First-principles data

W3Hg (Pm-3n)
functional: DFT-r2SCAN
formation energy from the elements: 0.65 eV per atom